Calculated properties

Task: estimate the r2SCAN meta-GGA result for LaCrS3(001) surface in Pnma, No. 62 (terminated by S over La, from the bulk band edges).
Answer: IP 4.74 eV

Task: estimate the r2SCAN meta-GGA result for Bi4Ru2O11(001) surface in P-1, No. 2 (terminated by half a plane of O over O, from the bulk band edges).
Answer: IP 5.68 eV

Task: estimate the r2SCAN+U+rVV10 result for V2Te2O7F2(010) surface in P-1, No. 2 (terminated by O over F, from the bulk band edges).
Answer: IP 6.56 eV

Task: estimate the HSE06 hybrid DFT result for SrMgCo2F8(10-1) surface in P2/m, No. 10 (terminated by F over F and 2 F, from the bulk band edges).
Answer: IP 7.28 eV

Q: What does r2SCAN+U give for the (101) surface of Ba2CoGe2O7 in P-421m (ending in O (out of GeO) over Ba, 2 O, Ge (out of GeO) and CoO, from the bulk band edges)?
A: The IP is 4.63 eV.

Task: estimate the HSE06 hybrid DFT result for the (110) surface of HfTeO5 in C2/c (ending in O over O and 2 Te, from the bulk band edges).
Answer: IP 9.19 eV

Task: estimate the r2SCAN meta-GGA result for Cu2O3(0001) surface in R-3c, No. 167 (terminated by Cu over 3 O, from the bulk band edges).
Answer: IP 6.70 eV

Q: What does HSE06 hybrid DFT give for TlCrO3(121) surface in Pnma, No. 62 (terminated by O over 2 O, from the bulk band edges)?
A: The IP is 6.68 eV.

Q: What does HSE06 hybrid DFT give for Ga4SbAs3(210) surface in P-43m, No. 215 (terminated by half a plane of Ga over Ga and 2 As, from the bulk band edges)?
A: The IP is 5.02 eV.

Q: What does HSE06 hybrid DFT give for BaO(0001) surface in P63/mmc, No. 194 (terminated by BaO over BaO, from the bulk band edges)?
A: The IP is 3.63 eV.
In experiments on BaO (Fm-3m), the ionisation energy is 5 eV (photoemission threshold).

Q: What does r2SCAN+U give for Na4CoO4(10-1) surface in P-1, No. 2 (terminated by Na over NaO, from the bulk band edges)?
A: The IP is 4.23 eV.

Task: estimate the HSE06 hybrid DFT result for the (102) surface of Cd3BeS4 in I-42m (ending in S over Cd3BeS2, from the bulk band edges).
Answer: IP 6.73 eV